DFT results

Crystal  Case  Method  Remark  Highest energy along the proposed pathway minus the clean-surface value, both relative to the gas phase [eV]
TaCl₅* → TaCl₄* + Cl* step on Al-terminated Al₃Ta(110) at a C₂H₅ precoverage of 5.0 nm⁻²  supercell area of 1.4 nm²  r2SCAN+rVV10//rev-vdW-DF2  the same calculation in rev-vdW-DF2 missed its lab check on clean surfaces' barriers; the layer rearranges into a higher form than its reference, and a lower one may exist; no saddle was found on the path; it binds differently on the clean surface  2.51
reaction IrCp(CO)2* → Ir(CO)2* + (Cp)* on Ir(211) precovered with 7.7 O per nm²  supercell area of 1.82 nm²  rev-vdW-DF2  this method missed its lab check on clean surfaces' barriers; the barrier may be too high, as the path starts above the reactants' lowest state; no saddle was found on the path; the clean surface's value is doubtful  3.15
iodine transfer to the surface (SiH₂I₂* → SiH₂I* + I*) on Si-terminated C54-TiSi₂(111) with an initial Cl adatom density of 10.3 nm⁻²  supercell area of 1.36 nm²  RPBE//rev-vdW-DF2  the layer has a lower arrangement that the search missed; the barrier may be too high, as the path starts above the reactants' lowest state; the surface itself rearranges; counts from the reactant's rearranged layer; the top may be too high, as its layer is in a higher form than the reactant's; may include a further rebuilding of the surface; the clean surface was searched harder than the layer; no saddle was found on the path; it binds differently on the clean surface  2.80
Ni(PF₃)₄* → Ni(PF₃)₃* + PF₃* on N(CH₃)₂-precovered (2.6 nm⁻²) Ni/Si-terminated NiSi(111)  supercell area of 1.54 nm²  optB88-vdW//rev-vdW-DF2  the same calculation in rev-vdW-DF2 missed its lab check on clean surfaces' barriers; the clean surface was searched harder than the layer; no saddle was found on the path  0.05